{"formula": "Sn3GeS4", "sg": "R3", "case": "gap: HSE06, wavelength: 1000, thickness: 500", "xc": "an independent-particle absorption spectrum (r2SCAN, shifted to HSE06's gap)", "theoretical absorption onset offset E_onset − Eg [eV]": 0.12, "index of refraction at 1000 nm": 3.38, "Δn(1000 nm)": 0.038}
{"formula": "F6MoTl3", "sg": "P2_1/c", "case": "gap: HSE06, wavelength: 215, thickness: 500", "xc": "an independent-particle absorption spectrum (r2SCAN+U, shifted to HSE06's gap)", "theoretical absorption onset offset E_onset − Eg [eV]": 0.27, "index of refraction at 215 nm": 1.98, "Δn(215 nm)": 1.270}